Computed values

At the HSE level, Ag2HgSiSeS3 (Pmn21) shows a volume of 23.4 Å³ per atom.
According to r2SCAN+rVV10, ZnAlAsSe (R3m, #160) has a volume of 22.6 Å³ per atom.
At the HSE level, CaW2O6 (Imma) (no spin) shows a volume of 12.9 Å³ per atom.
At the r²SCAN level, NbNi5Cu2 (I4/mmm, #139) shows a volume of 11.5 Å³ per atom.